DFT (r2SCAN) run on GeSc2Te4 in I-4m2, no. 119, (100) slab, 8.7 Å film finished: calculated minimum direct band gap = 0.732 eV
r²SCAN+SOC run on Cu3Au-type MgPt3, (111) slab, 9.0 Å film finished: E_vac − EF = 4.88 eV
DFT (PBEsol) run on AgCu2Al4 in R-3m finished: bulk modulus B = 106 GPa
HISS run on TaSiC2 in Cm, no. 8, Ga atom occupying a Si lattice site (Ga_Si) (site 1 of 2), 1 in 12 (remark: doubtful: the cell isn't fully relaxed) finished: N(E) within ~0.4 eV of EF = 0.232 states/eV per atom
DFT (r2SCAN) run on LaAg2Zn10 in P-1, neutral Zn vacancy (next to 2 Ag, 1 La and 11 Zn), 26-atom cell, from the pure elements finished: formation energy = 0.98 eV
r²SCAN+SOC run on In3Al2P4As in Imm2, (100) surface, 8.1 Å film (remark: doubtful: it includes the strain energy of another functional's geometry) finished: surface formation energy = 0.78 J/m²
DFT (r2SCAN) run on Ti2WNi in P4/mmm, no. 123 finished: calculated bandgap energy = 0.00 eV
DFT (r2SCAN) run on barium copper sulfide fluoride, (100)-oriented film, about 8 Å thick, with H for the outermost F finished: IP = 3.61 eV
hybrid DFT (HSE06) run on Ga3Al5P5As3 in Cm, no. 8 finished: formation energy = -0.61 eV per atom
DFT (r2SCAN) run on Ba2In3Bi2 in C2/m, no. 12 (remark: doubtful: it includes the strain energy of another functional's geometry) finished: formation energy = -0.60 eV per atom
MACE-MPA-0 (machine-learned potential) run on Mn4Ru8SbAs3 in Pm-3m finished: Hill-averaged shear modulus GH = 72.56 GPa, E_VRH = 196.3 GPa, highest Γ-point phonon frequency of the simulation cell = 240.8 cm-1, energy of mixing ΔE_mix (reference states: MnRu2Sb and MnRu2As, both in space group Fm-3m) = 4.289 meV atom⁻¹, ν (Hill average) = 0.352, longitudinal acoustic velocity (polycrystalline average) = 5.619 km/s
DFT (PBEsol) run on Nb4VRu in P4/mmm, no. 123 finished: bulk modulus B = 209 GPa
DFT (r2SCAN) run on Ti4GaN2 in Cmcm, no. 63, Cd atom occupying a Ga lattice site (Cd_Ga), 1 in 6 finished: a-axis length = 3.115 Å, cell length b = 10.39 Å, c-axis lattice parameter = 10.79 Å, ⟨d⟩ from the doped site to its 6 NNs = 2.655 Å, volume change per atom = 1.007 %
optPBE-vdW run on CaAuAs in P31m, no. 157, neutral Ca-site vacancy (V_Ca), 27-atom cell, from the pure elements (remark: doubtful: it includes the strain energy of another functional's geometry) finished: formation energy = 3.16 eV
hybrid DFT (HSE06) run on SrCa2Ga2 in P4/mbm, neutral Ga vacancy, 30-atom cell, from the pure elements (remark: doubtful: it includes the strain energy of another functional's geometry) finished: formation energy = 1.03 eV
DFT-LDA run on VCoNi2Si5 in Imm2, no. 44, (100) slab, 7.6 Å film finished: N(E) within ~0.2 eV of EF = 0.376 states/eV per atom
DFT (r2SCAN) run on D019 WCo3 in P6_3/mmc, no. 194, Na atom occupying a W lattice site (Na_W), 1 in 6 finished: N(E) within ~0.4 eV of EF = 0.836 states/eV per atom, spin polarization P close to the Fermi level = -44.09 %, total spin moment per cell = 10.45 μB, largest local spin magnetic moment μ_spin = 0.864 μB
hybrid DFT (HSE06) run on KVS2O8 in C2/m, no. 12, neutral O-site vacancy (v_O) (site 3 of 3), 36-atom cell finished: calculated energy separation between the highest filled and lowest empty states = 2.920 eV, total spin moment per cell = 6 μB, largest local spin magnetic moment μ_spin = 1.873 μB
DFT (PBEsol) run on ZrIn2Ga in I4/mmm, no. 139, (100) slab, 4.1 Å film (remark: doubtful) finished: N(E) within ~0.2 eV of EF = 0.916 states/eV per atom
r²SCAN+rVV10 run on MoNiB2 in P2_1/m, no. 11, (010) slab, 6.0 Å film finished: E_vac − EF = 5.07 eV
hybrid DFT (HSE06) run on Ca3V2O8 in C2/m, Pb substituting for Ca (site 2 of 2), 1 in 12 finished: a-axis length = 10.01 Å, cell length b = 5.536 Å, c-axis lattice parameter = 6.792 Å, ⟨d⟩ from the doped site to its 6 NNs = 2.570 Å, volume change per atom = 1.209 %
DFT-LDA run on Al2B2P3Sb in R3m, no. 160, (11-20) slab, 3.7 Å film finished: IP = 4.98 eV
r²SCAN+D3(BJ)-ATM run on AlNbO4 in P2, P substituting for O (site 4 of 6), 1 in 24 (remark: doubtful: differences from other cells or methods may come from unequal k-meshes, smearings or other settings) finished: largest local spin magnetic moment μ_spin = 0.473 μB
r²SCAN+SOC run on AuCu2In4 in C2/m, no. 12, (100) slab, 3.6 Å film finished: N(E) within ~0.2 eV of EF = 0.533 states/eV per atom